{"compound": "InS", "space_group": "I4/mcm", "method": "DFT-LDA", "min. optical phonon freq. at Γ (imag. as negative) [cm-1]": -64.37}
{"compound": "AlB2-type NbB2", "space_group": "P6/mmm", "method": "GGA-PBEsol", "min. optical phonon freq. at Γ (imag. as negative) [cm-1]": 437.8}